Calculated properties

Within optPBE-vdW, rhombohedral Hf3Te2Se [R32] is found to have an elastic constant C44 of 99.87 GPa, a VRH Poisson's ratio of 0.263, a polycrystalline longitudinal sound velocity of 4.161 km/s, a speed of sound (shear waves, polycrystal) of 2.360 km/s and a ΘD (elastic) of 276.4 K.
Within DFT-HSE06, MgIn2SiN4 [I-42m] (+0.8% biaxial strain in the (001) plane) is found to have a computed smallest direct gap of 2.671 eV, a harmonic average of the effective mass of holes over crystal directions of 0.913 mₑ, a strain energy of 0.839 meV/atom and an average in-plane stress (tensile positive) of 1.316 GPa.
orthorhombic Hg4LaZn [Pmma] was studied in DFT-HSE06 (remark: doubtful: it includes the strain energy of another functional's geometry), where its formation enthalpy equals -0.3 eV/atom.
A two-dimensional structure of GaB3N2P2 (+2% in-plane uniaxial strain perpendicular to the shortest lattice vector, other dimensions fixed) was studied in DFT (LDA) (remark: doubtful), where its electron affinity χ equals 3.8 eV.
Within HLE17, rhombohedral MgCdHg2Se4 [R3m] is found to have a harmonic average of the effective mass of holes over crystal directions of 0.220 mₑ.
triclinic C5H4N2O3S2 [P-1] (4 GPa) was studied in HSE06+D3, where its computed smallest direct gap equals 3.127 eV.
Within r²SCAN+D3(BJ), monoclinic C4H10Cl2N10Zn [C2/c] (+2.4% biaxial strain parallel to (001)) (remark: doubtful) is found to have a harmonic average of the effective mass of holes over crystal directions of 9.122 mₑ.
Within DFT-HSE06, tetragonal RhPdIn2 [P4/mmm] (input structure: variant 2 in space group P4/mmm) is found to have a formation enthalpy of -0.7 eV/atom.